Calculated properties

formula; symmetry; method; magnetic moment [μB per atom]
La2Y6Sc; P-6m2, no. 187; r²SCAN; 0.04